First-principles data

| crystal | system | method | remark | result |
|---|---|---|---|---|
| α-cristobalite SiO2(101) with a single-silanol surface concentration of 4.9 × 10¹⁴ cm⁻² | reaction O-Al(acac)2* + H2O + H2O → O-Al(OH)(acac)* + Hacac + H2O (co-reactant's ligand exchange; following O-H* + Al(acac)3 → O-Al(acac)2* + Hacac; the grafted Al is bonded to one O of the surface), 1.63 nm² supercell | HSE06-D3(BJ)//r2SCAN+rVV10 | r2SCAN+rVV10 missed its lab check on barriers; no saddle was found | transition-state energy above the adsorbed reactants 1.79 eV; maximum rise in energy from any state to a later one on the full reaction and desorption profile 1.79 eV |
| H-covered Si(111) | reaction GeH3SiH3(g) + H* → SiH3* + GeH4(g) (exchange with a surface group; the molecule's Si atom gives one of its own H atoms to the leaving group, and takes the surface's) at a surface Si atom, 1.15 nm² cell | RPBE//r2SCAN+rVV10 | not checked against measurements | transition-state energy above the adsorbed reactants 1.92 eV; transition state energy E_TS referenced to the non-interacting reactants 2.04 eV; reverse activation barrier E_a,r with respect to the adsorbed products 1.88 eV; maximum rise in energy from any state to a later one on the full reaction and desorption profile 2.04 eV |
| clean Ge(001)-(2×1) apart from the reaction site | reaction GeH2* → GeH* + H* (decomposition of an adsorbed fragment; the group's H moves to a surface Ge atom that is bonded to its site) bridging neighbouring atoms of two dimers in one row (Ge and Ge), 2.56 nm² surface cell | RPBE//r2SCAN+rVV10 | r2SCAN+rVV10 missed its lab check on barriers; other bonds change too; the surface rearranged as it relaxed | reaction barrier 0.41 eV; reverse barrier 0.74 eV |
| β-Si3N4(0001) surface with 6.0 NH2/nm² and 6.0 NH/nm² | reaction N-H* + Zr(MeCp)2Me(OMe) → N-Zr(MeCp)2(OMe)* + CH4 (first ligand exchange), 1.50 nm² supercell | r2SCAN+rVV10 | this method missed its lab check on barriers | transition-state energy above the adsorbed reactants 1.59 eV; transition state energy E_TS referenced to the non-interacting reactants 0.79 eV; reverse activation barrier E_a,r with respect to the adsorbed products 2.10 eV; maximum rise in energy from any state to a later one on the full reaction and desorption profile 1.59 eV |